Simulation summary

## RbLiTcCl6 (space group P-31c)
r²SCAN+rVV10 results
separation of the two highest valence bands in the VBM spin channel: 0.00 eV